formula  system  theory  remark  result
Rh_Ni in δ-Ni$_{2}$Si(100) (Ni-terminated, 0.7 Å below the surface)  lattice constants ordered b < a < c  rev-vdW-DF2  this method missed its lab check on pure metals; the clean slab may be magnetic  substitution energy (Rh taken from solid Rh, Ni returned to ferromagnetic solid Ni) -0.12 eV
Ga substituted at the Ti position in non-crystalline Ti$_{47}$N$_{33}$O$_{20}$  unweighted average over sites  RPBE on r2SCAN geometries  not checked against measurements; a learned potential made the glass  substitution energy (against bulk Ga and bulk Ti) 3.69 eV
As in place of one Ti atom 4.5 Å below the Si-terminated C49-TiSi2(021) surface  axes a < c < b, As relaxes off the site  RPBE on rescaled rev-vdW-DF2 geometries  the same calculation in rev-vdW-DF2 missed its lab check on pure metals; the real surface would probably be partly covered by its own adatoms; metastable, as a structure with a displaced host atom lies lower  substitution energy (As taken from gaseous AsH3 minus 3/2 H2, Ti returned to solid Ti) 3.95 eV
one H atom filling a single Co vacancy 1.9 Å beneath the Co/Si-terminated (110) facet of CoSi$_{2}$  vacancy formation included, H at the side of the vacancy  r2SCAN+rVV10 on rescaled rev-vdW-DF2 geometries  the same calculation in rev-vdW-DF2 missed its lab check on pure metals  substitution energy (H taken from gaseous ½ H2, Co returned to ferromagnetic solid Co) 2.29 eV; segregation energy (from the like site 3.8 Å deep, negative if this site is favored) -0.10 eV
Bi on Hf's site in amorphous Hf41Si11N48  mean over sites  RPBE on r2SCAN geometries  not checked against measurements; a learned potential made the glass  substitution energy (against bulk Bi and bulk Hf) 4.02 eV
substitutional Pt at the Ti site 5.1 Å below the Si/Ti-terminated Ti$_{5}$Si$_{3}$(0001) surface  -  RPBE on rescaled rev-vdW-DF2 geometries  the same calculation in rev-vdW-DF2 missed its lab check on pure metals  substitution energy (Pt taken from solid Pt, Ti returned to solid Ti) 0.33 eV
Ta substituted at the W position in non-crystalline Ru$_{46}$W$_{28}$N$_{26}$  unweighted average over sites  r²SCAN  not checked against measurements; a learned potential made the glass; only 2 sites gave a value  substitution energy (against bulk Ta and bulk W) -1.40 eV
Nb substituting for one Si atom in the outermost layer of the Ru/Si-terminated CsCl-type RuSi(110) surface  -  rev-vdW-DF2  this method missed its lab check on pure metals  substitution energy (Nb taken from solid Nb, Si returned to solid Si) 0.52 eV; segregation energy (from the like site 4.2 Å deep, negative if this site is favored) -0.03 eV
Li on Ru's site in amorphous Ru46W28N26  mean over sites  r²SCAN  not checked against measurements; a learned potential made the glass; only 2 sites gave a value  substitution energy (against bulk Li and bulk Ru) -0.16 eV
Na substituted at the W position in non-crystalline W$_{64}$B$_{20}$N$_{16}$  unweighted average over sites  PBEsol on r2SCAN geometries  not checked against measurements; a learned potential made the glass  substitution energy (against bulk Na and bulk W) 2.77 eV
substitutional W at the Ti site 3.1 Å below the Si/Ti-terminated TiSi(210) surface  in the b < c < a setting  RPBE on rescaled rev-vdW-DF2 geometries  the same calculation in rev-vdW-DF2 missed its lab check on pure metals  substitution energy (W taken from solid W, Ti returned to solid Ti) 1.22 eV; segregation energy (from the like site 5.1 Å deep, negative if this site is favored) -0.11 eV
single Ir_Rh defect on a site 0.7 Å under the stepped (211) surface of Rh  -  RPBE on rescaled rev-vdW-DF2 geometries  the same calculation in rev-vdW-DF2 missed its lab check on pure metals  substitution energy (Ir taken from solid Ir, Rh returned to solid Rh) 0.01 eV; segregation energy (from the like site 4.5 Å deep, negative if this site is favored) 0.09 eV
Mg substituting for one Ru atom at a depth of 4.4 Å in Ru(10-11)  -  r2SCAN+rVV10 on rescaled rev-vdW-DF2 geometries  the same calculation in rev-vdW-DF2 missed its lab check on pure metals  substitution energy (Mg taken from solid Mg, Ru returned to solid Ru) 0.65 eV
Nb substituted at the W position in non-crystalline W$_{4}$N  unweighted average over sites  PBEsol on r2SCAN geometries  not checked against measurements; a learned potential made the glass  substitution energy (against bulk Nb and bulk W) -0.30 eV
V substituted at the Nb position in non-crystalline NbN  unweighted average over sites  RPBE on r2SCAN geometries  not checked against measurements; a learned potential made the glass  substitution energy (against bulk V and bulk Nb) 0.26 eV
Na substituted at the Ta position in non-crystalline Ni$_{50}$Ta$_{50}$  unweighted average over sites  RPBE on r2SCAN geometries  not checked against measurements; a learned potential made the glass; only 2 sites gave a value  substitution energy (against bulk Na and bulk Ta) 2.63 eV
Ta in place of one Ni atom in the top plane of the ferromagnetic Ni(100) surface  -  RPBE on rescaled rev-vdW-DF2 geometries  the same calculation in rev-vdW-DF2 missed its lab check on pure metals  substitution energy (Ta taken from solid Ta, Ni returned to ferromagnetic solid Ni) -0.52 eV; segregation energy (from the like site 5.2 Å deep, negative if this site is favored) 0.39 eV
K substituted at the Cu position in non-crystalline Cu$_{50}$Ta$_{50}$  unweighted average over sites  r²SCAN  not checked against measurements; a learned potential made the glass; only 2 sites gave a value  substitution energy (against bulk K and bulk Cu) 5.16 eV
Li on Ta's site in amorphous Ir45Ta55  mean over sites  r²SCAN  not checked against measurements; a learned potential made the glass; only 2 sites gave a value  substitution energy (against bulk Li and bulk Ta) 0.86 eV
Ge substituted at the Ti position in non-crystalline Ti$_{38}$B$_{25}$N$_{37}$  unweighted average over sites  PBEsol on r2SCAN geometries  not checked against measurements; a learned potential made the glass  substitution energy (against bulk Ge and bulk Ti) 3.95 eV
Pd substituted for one N atom 2.1 Å below the TiN(100) surface  -  BEEF-vdW on rescaled rev-vdW-DF2 geometries  the same calculation in rev-vdW-DF2 missed its lab check on pure metals  substitution energy (Pd taken from solid Pd, N returned to gaseous NH3 minus 3/2 H2) 5.88 eV; segregation energy (from the like site 4.3 Å deep, negative if this site is favored) -0.09 eV
substitutional Rh at the Co site 4.1 Å below the Al/Co-terminated CoAl(110) surface  -  RPBE on rescaled rev-vdW-DF2 geometries  the same calculation in rev-vdW-DF2 missed its lab check on pure metals  substitution energy (Rh taken from solid Rh, Co returned to ferromagnetic solid Co) -0.83 eV
Ga on Ru's site in amorphous Ru72B28  mean over sites  RPBE on r2SCAN geometries  not checked against measurements; a learned potential made the glass  substitution energy (against bulk Ga and bulk Ru) -0.29 eV
substitutional Ta replacing one N atom at a depth of 2.4 Å beneath the N-terminated ε-TaN(10-11) surface  tantalum relaxes away from the ideal site  r2SCAN+rVV10 on rescaled rev-vdW-DF2 geometries  the same calculation in rev-vdW-DF2 missed its lab check on pure metals; metastable, as a structure with a displaced host atom lies over 1 eV lower  substitution energy (Ta taken from solid Ta, N returned to gaseous NH3 minus 3/2 H2) 8.51 eV